First-principles data

## ZnTiN2 [P21], (101) surface
r2SCAN+rVV10 results
specific surface energy: 1.71 J/m^2

## triclinic Rb$_{7}$LiPb$_{8}$O$_{12}$ (010) [P1, triclinic]
DFT (r2SCAN) results
specific surface energy: 0.35 J/m^2